DFT results

clean W(110) vs. amorphous SiO₂ with 4.1 OH/nm², initial uptake of trimethylaluminium after the inhibitor aniline (100 Pa; a full layer wherever it stays), precursor supplied at 10 Pa
functional: transition-state theory on rev-vdW-DF2//r2SCAN+rVV10 (no better than guessing on published processes)
remark: this method missed its lab check on sticking probabilities; first steps on ideal surfaces, not a film's selectivity; one patch of a glass that a learned potential made; the limits are for a further step that takes 1 s or no time; the slab has a lower form; this approach missed its lab check on selectivity; uptake on W(110) is rough
lower limit of log10 of the uptake rate on W(110) over that on SiO2 (150 °C): -1.6
lower limit of log10 of the uptake rate on W(110) over that on SiO2 (250 °C): -5.0
lower limit of log10 of the uptake rate on W(110) over that on SiO2 (350 °C): -7.3
upper limit of log10 of the uptake rate on W(110) over that on SiO2 (150 °C): 0.0
upper limit of log10 of the uptake rate on W(110) over that on SiO2 (250 °C): 0.0
upper limit of log10 of the uptake rate on W(110) over that on SiO2 (350 °C): 0.0